DFT results

r²SCAN+U predicts that Cr2V4O13 in P2_1/c has a ΔEf of -2.36 eV atom⁻¹.